Calculated properties

Compound, System, Functional, Remark, Result
a-Ga-Zn-O (cation ratio Ga:Zn = 2:1), "O atom (of a hydroxyl; neighbours Zn at 1.85 Å (which has 4 O), Zn at 1.95 Å (3 O); H at 0.988 Å; 0.99 Å from the defect) at interstitial H (charge -1; as a hydroxyl; nearest metals Zn at 2.3 Å, Ga at 2.4 Å, Ga at 2.5 Å, Zn at 2.6 Å and Ga at 3.3 Å)", r²SCAN, such values missed their lab check; a learned potential made the glass; it may ionize in a larger cell; metals trap two of the electrons, ¹⁷O quadrupole coupling constant (C_Q) 5.56 MHz; EFG asymmetry parameter η 0.68
amorphous In-Ga-Zn oxide (In:Ga:Zn = 1:2:1), "O atom (bonded to 2 In, 1 Ga and 1 Zn; to 2 In and 2 Ga without the defect; 2.42 Å from the defect) at an O vacancy (charge 0; the missing O was bonded to 1 In and 2 Zn; nearest metals Zn at 1.6 Å, In at 1.6 Å, Zn at 1.9 Å, Ga at 3.4 Å and Ga at 3.6 Å)", HSE06 on r²SCAN geometries, such values missed their lab check; a learned potential made the glass, ¹⁷O quadrupole coupling constant (C_Q) 3.31 MHz
the reaction BH2OC(CF3)(CHC(CF3)(O))* → BHOC(CF3)(CHC(CF3)(O))* + H* on Ru(0001), -, harmonic transition-state theory on rev-vdW-DF2, "this method missed its lab check on barriers; a lower, chelated state may have been missed; DFT didn't follow the whole path", "200 °C forward rate constant, log10(k/s⁻¹) 11.8; 300 °C forward rate constant, log10(k/s⁻¹) 11.9; 400 °C forward rate constant, log10(k/s⁻¹) 12.0"
amorphous In-Ga-Zn-O (In:Ga:Zn = 3:1:1), "In atom (bonded to 5 O; 2.79 Å from the defect) at an O vacancy with one H 2.7 Å away (charge -1; as H on metal; the missing O was bonded to 4 In; the metals nearest to the vacant site are In at 1.9 Å, In at 2.3 Å, In at 2.6 Å, In at 2.7 Å and In at 2.8 Å)", LAK on r²SCAN geometries, "such values missed their lab check, which had only other elements; a learned potential made the glass; it may ionize in a larger cell; metals trap two of the electrons, and in HSE06 such forms are almost never as stable as charge +1", ¹¹⁵In nuclear quadrupole coupling constant (C_Q) -223 MHz